| Compound | Symmetry | System | Method | Remark | Result |
|---|---|---|---|---|---|
| Ru2B3 | P63/mmc | Hf substituting for Ru, 1 in 16 | SG4 | - | average DOS within approximately ±0.4 eV of the Fermi level 0.242 states/eV per atom |
| Zn₂IrMgO₆ | R3 | neutral iridium vacancy, 40 atoms/cell | rev-vdW-DF2 | - | average DOS within approximately ±0.4 eV of the Fermi level 0.478 states/eV per atom |
| Ti₂CSi MAX phase | - | neutral antisite carbon on the silicon sublattice, 32 atoms/cell | HSE06 | - | average DOS within approximately ±0.4 eV of the Fermi level 0.312 states/eV per atom |
| Cu2I3 | Cc | - | GFN1-xTB (tight binding) | - | average DOS within approximately ±0.4 eV of the Fermi level 1.701 states/eV per atom |
| VW4O12 | I4/mmm | neutral O vacancy (2-fold site), 34-atom cell | HSE06 | - | average DOS within approximately ±0.4 eV of the Fermi level 0.167 states/eV per atom; spin polarisation in the vicinity of the Fermi level -10.87 %; total magnetic moment per cell 2.044 μ_B; highest spin moment of any atom 1.756 μ_B |
| CuNi₁₄Cr | P4/mmm | neutral nickel vacancy (site 1 of 5), 32 atoms/cell | PBEsol | - | average DOS within approximately ±0.4 eV of the Fermi level 1.554 states/eV per atom; spin polarisation in the vicinity of the Fermi level -32.75 %; total magnetic moment per cell 13.39 μ_B; highest spin moment of any atom 0.863 μ_B |
| FeIrB | Fdd2 | neutral B vacancy, 24-atom cell | r2SCAN+rVV10 | - | average DOS within approximately ±0.4 eV of the Fermi level 0.521 states/eV per atom; spin polarisation in the vicinity of the Fermi level -48.26 %; total magnetic moment per cell 24.35 μ_B; highest spin moment of any atom 3.168 μ_B |
| Ir₅Ta | Cmmm | neutral antisite iridium on the tantalum sublattice, 36 atoms/cell | PBEsol | - | average DOS within approximately ±0.4 eV of the Fermi level 0.774 states/eV per atom |
| InZn₃Pt₄Sr₂ | P4̄m2 | neutral antisite strontium on the platinum sublattice (site 1 of 3), 30 atoms/cell | PBEsol | - | average DOS within approximately ±0.4 eV of the Fermi level 0.418 states/eV per atom |
| ZnAg₁₁Ca | P1̄ | neutral silver vacancy (next to 9 Ag, 2 Ca and 1 Zn), 26 atoms/cell | BEEF-vdW | - | average DOS within approximately ±0.4 eV of the Fermi level 0.315 states/eV per atom |
| Ga₂Ni₂RuFeMn₂ | P4̄m2 | - | HISS | - | average DOS within approximately ±0.4 eV of the Fermi level 0.191 states/eV per atom; spin polarisation in the vicinity of the Fermi level 37.41 %; highest spin moment of any atom 4.181 μ_B |
| ordered Sn₀.₂Ge₀.₆Si₀.₂ | R3m | phosphorus on the tin site (site 1 of 2), 1 out of 6 | PBEsol | doubtful: it relaxed to a cell whose proportions differ from the given one's by over 8% | average DOS within approximately ±0.4 eV of the Fermi level 0.182 states/eV per atom |
| ordered Hf₀.₅Zr₀.₂₅Ti₀.₂₅N | P4/mmm | oxygen on the nitrogen site (next to 4 Hf and 2 Zr), 1 out of 16 | optB86b-vdW+U | - | average DOS within approximately ±0.4 eV of the Fermi level 0.383 states/eV per atom |
| Al₄Ga₂N₃As₃ | P3m1 | tellurium on the arsenic site (next to 1 Al and 3 Ga), 1 out of 9 | TASK | - | average DOS within approximately ±0.4 eV of the Fermi level 0.099 states/eV per atom |
| ZrNi4In | F-43m | Au substituting for Ni, 1 in 16 | r2SCAN+rVV10 | - | average DOS within approximately ±0.4 eV of the Fermi level 0.791 states/eV per atom |
| NiPdCoSi₆ | P3m1 | neutral antisite palladium on the nickel sublattice, 36 atoms/cell | vdW-DF3-opt2 | - | average DOS within approximately ±0.4 eV of the Fermi level 0.203 states/eV per atom |
| Ni₂CoFeB₂ | Cm | zinc on the cobalt site, 1 out of 6 | r2SCAN+rVV10 | - | average DOS within approximately ±0.4 eV of the Fermi level 0.613 states/eV per atom; spin polarisation in the vicinity of the Fermi level -55.83 %; total magnetic moment per cell 23.72 μ_B; highest spin moment of any atom 2.536 μ_B |
| Bi₃InS₂SeTe₃ | Imm2 | - | r2SCAN | - | average DOS within approximately ±0.4 eV of the Fermi level 0.461 states/eV per atom |
| Y₈As₄P₃S | R3̄m | - | r2SCAN | - | average DOS within approximately ±0.4 eV of the Fermi level 0.161 states/eV per atom |
| In₆Ni₄La | I4̄2m | - | PBEsol | - | average DOS within approximately ±0.4 eV of the Fermi level 0.460 states/eV per atom |
| AlIn₃N₃As | Pm | phosphorus on the arsenic site, 1 out of 4 | PBEsol | doubtful: the cells may differ in a second way, such as a distortion that only some of them made, so their differences needn't come from the stated change | average DOS within approximately ±0.4 eV of the Fermi level 0.111 states/eV per atom |
| Hf3Ge | P1 | - | r2SCAN | - | average DOS within approximately ±0.4 eV of the Fermi level 0.789 states/eV per atom |
| Mg2Ir2Si | C2/m | Ag substituting for Ir, 1 in 12 | LDA | - | average DOS within approximately ±0.4 eV of the Fermi level 0.390 states/eV per atom |
| Si3C | P-3m1 | As substituting for Si (next to 1 C), 4.17% As | LAK | - | average DOS within approximately ±0.4 eV of the Fermi level 0.134 states/eV per atom |